DFT-PBE gives VO2(B) (shear strain of +5.4% between the [010] and [001] directions) an electronic density of states near the Fermi level (within about 0.4 eV) of 0.385 states/eV per atom, a near-E_F spin polarization of 95.13 % and a largest local magnetic moment (spin contribution) of 1.273 Bohr magnetons.
DFT (LDA) predicts that Li2O [Pn-3m] has a harmonic mean of the directional hole effective masses of 1.938 m_e.
MACE-MPA-0 (machine-learned potential) predicts that Pb2SnTiO6 [P4mm] (remark: without LO-TO splitting) has a highest-frequency Γ mode without LO–TO splitting of 713 cm^-1.
DFT-r2SCAN gives SnSi2CGe2 [P3m1] (at 15 GPa) an electronic density of states near the Fermi level (within about 0.4 eV) of 0.132 states/eV per atom.
DFT-PBEsol predicts that Ba2BiSbO6 [R-3] (+1.6% biaxial strain in the (10-10) plane) has an energy relative to the unstrained structure of 1.945 meV/atom and a half-trace of the in-plane stress tensor (compression negative) of 2.078 GPa.
DFT-PBE gives FeCuIr4Se8 [F-43m] (remark: not the ground state) an electronic density of states near the Fermi level (within about 0.4 eV) of 0.487 states/eV per atom, a near-E_F spin polarization of -15.44 % and a largest local magnetic moment (spin contribution) of 2.996 Bohr magnetons.
WC gives bcc V (at 6 GPa) an electronic density of states near the Fermi level (within about 0.2 eV) of 1.657 states/eV per atom and an average Fermi velocity of 4.222 10⁵ m/s.
rSCAN gives CrTiNbN3 [P3m1] (biaxial ε_∥ = -3%, (0001) plane) an electronic density of states near the Fermi level (within about 0.2 eV) of 0.319 states/eV per atom, a near-E_F spin polarization of -17.61 % and a largest local magnetic moment (spin contribution) of 2.552 Bohr magnetons.